formula & symmetry & system & functional & remark & calculated electronic band gap [eV] \\
\hline
AlTaO$_{4}$ & C2/c & - & HSE03 & - & 4.70 \\
Zr$_{3}$CN & R3c & (10-10) biaxial strain, ε$_{∥}$ = +2%, ε$_{⊥}$ = 0 & LDA & - & 0.00 \\
ScGaN$_{2}$ & P3m1 & - & HSEsol & - & 3.24 \\
SnRuAs$_{2}$ & R3m & at 1 GPa & TPSS & - & 0.00 \\
CaSnZnO$_{3}$ & P4mm & - & rev-vdW-DF2 & doubtful: the gap is so narrow that the bands may be crossed or inverted & 0.07 \\
CuBiSe$_{2}$ & R-3m & - & LDA & - & 0.00 \\
Sn$_{2}$Pb$_{2}$SSe$_{3}$ & Pm & at 2 GPa & PBE0@PBE & - & 1.47 \\
Si5GeN8 & Pm & - & GFN1-xTB (tight binding) & - & 3.91 \\
Ge2SbAlTe5 & P3m1 & P3m1 order with 20% unlike pairs & HSE06 & - & 0.21 \\
Pt$_{3}$CdO$_{6}$ & Cmmm & - & HSE06@PBE & - & 1.13 \\
CsRbSiBrI$_{5}$ & Imm2 & - & r2SCAN & - & 0.57 \\
SnSiC$_{2}$ & P-4m2 & (100) plane strained biaxially by +1% & PBEsol & - & 0.94 \\